According to rev-vdW-DF2, near-surface F out-diffusion in Mo(100) (10.1 F/nm² adlayer (8 per cell), initial state: weakest-bound atom at its most stable site up to 2.15 Å deep, final state: at its most stable surface site, others adsorbed throughout) (remark: not checked against measurements; a lower route may have been missed; the saddle leads to a state with another adatom moved) has an overall barrier (without zero-point energy) of 0.00 eV, a zero-point correction to the barrier of -0.02 eV and a rate prefactor (300 °C) of 5.9e+12 s⁻¹.

According to BEEF-vdW on rescaled rev-vdW-DF2 geometries, inward migration of fluorine at the Si/Ti-terminated (210) surface of TiSi (axes b < c < a, 1.0 F atoms/nm², from its most stable site on the surface to that up to 2.15 Å deep) (remark: not checked against measurements) has an overall barrier (without zero-point energy) of 3.34 eV.

According to rev-vdW-DF2//r2SCAN+rVV10, the etch step *Zn + *SH + HF(g) + HF(g) → *Zn-F + HF(g) + H2S(g) (HF turning SH into H2S, with a second HF as the proton's relay) on zinc-blende ZnS(110), one H2S per outermost Zn, one in three present as SH + H (simulation cell with a 1.22 nm² cross-section parallel to the surface) (remark: not checked against measurements; a better way to the gas may need less; a lower path may exist; other bonds change too; the products lie above the transition state; the reference surface relaxed to a lower form; the saddle covers only part of the step) has an overall barrier (largest rise from any state to a later one, desorption included) of 1.80 eV.

At the BEEF-vdW on rescaled rev-vdW-DF2 geometries level, inward B diffusion at Cu(110) (1.8 boron atoms nm⁻², surface to subsurface (depth ≤ 2.15 Å), most stable site in each region) (remark: not checked against measurements; the saddle leads to a state with a displaced host atom) shows an overall barrier (without zero-point energy) of 0.24 eV.

According to HSE06-D3(BJ)//r2SCAN+rVV10, the etch step *OH + *OH → *O + H2O(g) (H2O forming from OH and a neighbouring OH; once the site has reacted with 2 HCl) on (001)-oriented tetragonal SrTiO3 with a clean TiO2-terminated surface (simulation cell with a 1.21 nm² cross-section parallel to the surface) (remark: not checked against measurements; a better way to the gas may need less; the initial surface may have a lower form) has an overall barrier (largest rise from any state to a later one, desorption included) of 1.99 eV.

At the HSE06-D3(BJ)//r2SCAN+rVV10 level, the ligand transfer Cl* + Ga(CH3)3 → CH3* + GaCl(CH3)2, which hands CH3 to a top Ni atom (originally bonded to 5 Cl) on (10-14) surface of NiCl2 (simulation cell with a 1.44 nm² cross-section parallel to the surface) (remark: r2SCAN+rVV10 missed its lab check on barriers; a higher saddle may lie on the way; a lower path may exist; its electronic state is in doubt; the product has a lower form; the saddle may be that of another motion) shows an overall barrier (largest rise from any state to a later one, desorption included) of 2.24 eV.

According to r2SCAN+rVV10 on rescaled rev-vdW-DF2 geometries, O in-diffusion at Sc-terminated ScSi(010) (axes c < a < b, 1.7 O atoms/nm², from its most stable site up to 2.15 Å deep to that 2.15 to 4.3 Å deep) (remark: not checked against measurements; run without spin, though it may be magnetic) has an overall barrier (without zero-point energy) of 0.34 eV.

According to r2SCAN+rVV10 on rescaled rev-vdW-DF2 geometries, near-surface B migration away from the bulk at Al-terminated θ-CuAl2(001) (boron at 1.4 atoms per nm², moving from its lowest energy minimum at depths of 2.15 to 5 Å to its lowest at depths up to 2.15 Å) (remark: not checked against measurements) has an overall barrier (without zero-point energy) of 0.67 eV.

At the HSE06-D3(BJ)//r2SCAN+rVV10 level, the etch step (*Si)2(*SiH)SiH + OH(g) → (*Si)2(*SiH)Si• + H2O(g) (OH• taking H) on dimerized Si(100)-(2×1) with one terminal Si-H bond per dimer atom (computational cell spanning 1.18 nm² in the surface plane) (remark: this method missed its lab check on barriers; no saddle was found; semilocal DFT tends to lower or remove radicals' barriers) shows an overall barrier (largest rise from any state to a later one, desorption included) of 0.24 eV.

According to rev-vdW-DF2, outward migration of atomic phosphorus at the silicon-terminated (011) surface of IrSi (b < a < c setting, 1.3 P/nm², from the most stable site 2.15–4.3 Å deep to the most stable site within 2.15 Å of the surface) (remark: not checked against measurements; a whole plane shifted sideways, so it may depend on the slab's size; the saddle leads to a state with a displaced host atom) has an overall barrier (without zero-point energy) of 0.83 eV, a zero-point correction to the barrier of -0.03 eV and a rate prefactor (300 °C) of 7.9e+12 s⁻¹.

According to rev-vdW-DF2//r2SCAN+rVV10, the reaction OH* + H2O2 → OOH* + H2O (surface group's replacement) on hydroxylated wurtzite ZnO(0001) with 5.6×10¹⁴ cm⁻² bridging OH groups (cell cross-section 1.08 nm² parallel to the surface) (remark: not checked against measurements; no saddle was found; the barrier from the intact adsorbed state is unknown; the polar slab has an unscreened field; the product isn't quite the equation's) has an overall barrier (largest rise from any state to a later one, desorption included) of 0.85 eV.

At the rev-vdW-DF2 level, inward diffusion of O at the Ni-terminated δ-Ni2Si(100) surface (axes b < a < c, 1.9 O atoms/nm², from its most stable site on the surface to that up to 2.15 Å deep) (remark: not checked against measurements) shows an overall barrier (without zero-point energy) of 2.47 eV, a zero-point correction to the barrier of -0.04 eV and a rate prefactor (300 °C) of 5.7e+12 s⁻¹.

According to RPBE//r2SCAN+rVV10, the ligand transfer F* + Al(CH3)3 → CH3* + AlF(CH3)2, which hands CH3 to a top La atom (originally bonded to 9 F; already with 1 CH3 in place of as many F) on LaF3(0001) (1.33 nm² cell) (remark: r2SCAN+rVV10 missed its lab check on barriers; a higher saddle may lie on the way; a lower path may exist; the ligand ends on another atom) has an overall barrier (largest rise from any state to a later one, desorption included) of 1.56 eV.

According to r2SCAN+rVV10 on rescaled rev-vdW-DF2 geometries, inward S diffusion at Ru(0001) (S at 1.7 atoms/nm², initial state the most stable surface site, final state the most stable site 2.15–4.3 Å beneath the surface) (remark: not checked against measurements; the saddle leads to a state with a displaced host atom) has an overall barrier (without zero-point energy) of 7.08 eV.

At the HSE06-D3(BJ)//r2SCAN+rVV10 level, the ligand transfer F* + B(CH3)3 → CH3* + BF(CH3)2, which hands CH3 to a top Al atom (originally bonded to 2 O and 2 F) on amorphous-phase Al2O3, θ(F) = 7.2 nm⁻² (simulation cell with a 1.11 nm² cross-section parallel to the surface) (remark: r2SCAN+rVV10 missed its lab check on barriers; a more strongly bound state lies off this path; one patch of a glass that a learned potential made; the surface is metastable, as it has a lower form) shows an overall barrier (largest rise from any state to a later one, desorption included) of 0.69 eV.

According to r2SCAN+rVV10 on rescaled rev-vdW-DF2 geometries, outward diffusion of O at the Mo/Si-terminated tetragonal MoSi2(110) surface (1.9 O atoms/nm², from its most stable site 2.15 to 4.3 Å deep to that up to 2.15 Å deep) (remark: not checked against measurements) has an overall barrier (without zero-point energy) of 0.86 eV.

At the rev-vdW-DF2 level, F out-diffusion at the Al/Co-terminated CoAl(110) surface (4.4 F/nm² adlayer (3 per cell), initial state: weakest-bound atom at its most stable site up to 2.15 Å deep, final state: at its most stable surface site, others adsorbed throughout) (remark: not checked against measurements) shows an overall barrier (without zero-point energy) of 0.08 eV, a zero-point correction to the barrier of -0.03 eV and a rate prefactor (300 °C) of 8.7e+12 s⁻¹.

At the rev-vdW-DF2//r2SCAN+rVV10 level, the etch step *OH + *OH → *O + H2O(g) (H2O forming from OH and a neighbouring OH; once the site has reacted with 2 HF) on adsorbate-free m-HfO2(-111) (simulation cell with a 1.31 nm² cross-section parallel to the surface) (remark: not checked against measurements; a better way to the gas may need less; a higher saddle may lie on the way; other bonds change too; the initial surface may have a lower form; the reference surface relaxed to a lower form; the saddle covers only a later part of the step) shows an overall barrier (largest rise from any state to a later one, desorption included) of 2.82 eV.

According to RPBE//r2SCAN+rVV10, the reaction O-AlMeCl* + OH → O-AlCl(CH2)* + H2O (hydrogen abstraction by a radical; following O-H* + AlMe2Cl → O-AlMeCl* + CH4; the grafted Al is bonded to one O and one OH of the surface) on α-cristobalite SiO2(101) slab with 4.9 single Si–OH groups per square nanometer of surface (calculated in a cell of 1.63 square nanometers) (remark: not checked against measurements; no saddle was found) has an overall barrier (largest rise from any state to a later one, desorption included) of 0.07 eV.

According to r2SCAN+rVV10, the ligand transfer F* + AlCl(CH3)2 → CH3* + AlFCl(CH3), which hands CH3 to a top Zr atom (originally bonded to 6 F; already with 1 CH3 in place of as many F) on β-ZrF4(100) (1.54 nm² cell) (remark: this method missed its lab check on barriers; a barrierless path may exist; a higher saddle may lie on the way; a lower path may exist; the barrier may be largely the molecule's release from another site; the product has a lower form) has an overall barrier (largest rise from any state to a later one, desorption included) of 2.69 eV.

At the HSE06-D3(BJ)//r2SCAN+rVV10 level, the ligand transfer F* + Ga(CH3)3 → CH3* + GaF(CH3)2, which hands CH3 to a top Zr atom (originally bonded to 5 F and 3 O) on fluorinated monoclinic ZrO2(-111), with 18.0 F per nm² (1.33 nm² cell) (remark: r2SCAN+rVV10 missed its lab check on barriers; a lower path may exist; a more strongly bound state lies off this path; the starting site has a lower form; the surface is metastable, as it has a lower form) shows an overall barrier (largest rise from any state to a later one, desorption included) of 1.52 eV.

According to rev-vdW-DF2, O out-diffusion at the stepped Ir(211) surface (5.5 O/nm² adlayer (4 per cell), initial state: weakest-bound atom at its most stable site up to 2.15 Å deep, final state: at its most stable surface site, others adsorbed throughout) (remark: not checked against measurements; the highest saddle may be that of a move along the surface; the saddle leads to a state with a displaced host atom) has an overall barrier (without zero-point energy) of 0.06 eV.

According to r2SCAN+rVV10 on rescaled rev-vdW-DF2 geometries, near-surface N out-diffusion in Ti(0001) (nitrogen at 1.9 atoms/nm², resurfacing from the most favorable site at most 2.15 Å deep to the most favorable surface site) (remark: the same calculation in rev-vdW-DF2 missed its lab check; magnetic, but relaxed without spin) has an overall barrier (without zero-point energy) of 1.19 eV.

At the HSE06-D3(BJ)//r2SCAN+rVV10 with a ωB97M-V cluster correction level, the etch step (*C)3Si• + ClF3(g) → (*C)3SiF + ClF2(g) (the dangling bond taking F from ClF3) on (0001)-oriented 4H-SiC in which every outermost silicon atom carries one hydrogen atom (computational cell spanning 0.98 nm² in the surface plane) (remark: r2SCAN+rVV10 missed its lab check on barriers; a state is metallic, and so sensitive to the k-mesh; a structure isn't fully relaxed; its electronic state is in doubt; no saddle was found; on the hexagonally stacked one of this polytype's two terraces; semilocal DFT tends to lower or remove radicals' barriers) shows an overall barrier (largest rise from any state to a later one, desorption included) of 0.05 eV.

At the RPBE on rescaled rev-vdW-DF2 geometries level, outward diffusion of O at the TiN(100) surface (oxygen at 1.4 atoms per nm², moving from its lowest energy minimum at depths of 2.15 to 4.3 Å to its lowest at depths up to 2.15 Å) (remark: not checked against measurements) shows an overall barrier (without zero-point energy) of 1.87 eV.

According to ωB97M-V//r2SCAN+rVV10, the ligand transfer F* + SiCl3(CH3) → Cl* + SiFCl2(CH3), which hands Cl to a top Ga atom (originally bonded to 5 F) on GaF3(01-12) (5-fold-coordinated site) (simulation cell with a 2.01 nm² cross-section parallel to the surface) (remark: r2SCAN+rVV10 missed its lab check on barriers; a more strongly bound state lies off this path; the ligand ends on another atom) has an overall barrier (largest rise from any state to a later one, desorption included) of 0.69 eV.

According to HSE06-D3(BJ)//r2SCAN+rVV10, the reaction N-H* + Ga(NMe2)3 → N-Ga(NMe2)2* + HNMe2 (first ligand exchange) on GaN(10-10) fully covered by NH2 on the top Ga sites and H on the top N sites, one per site (cell cross-section 0.99 nm² parallel to the surface) (remark: r2SCAN+rVV10 missed its lab check on barriers; the path ends above the lowest product, and the step's own rise may be far lower) has an overall barrier (largest rise from any state to a later one, desorption included) of 1.85 eV.

At the rev-vdW-DF2 level, outward N diffusion at the (0001) facet of ferromagnetic Co (10.5 N/nm² adlayer (5 per cell), initial state: weakest-bound atom at its most stable site up to 2.15 Å deep, final state: at its most stable surface site, others adsorbed throughout) (remark: not checked against measurements; metastable, as a structure with another adatom moved lies lower; a lower route may have been missed) shows an overall barrier (without zero-point energy) of 1.16 eV, a zero-point correction to the barrier of 0 eV and a rate prefactor (300 °C) of 6.5e+12 s⁻¹.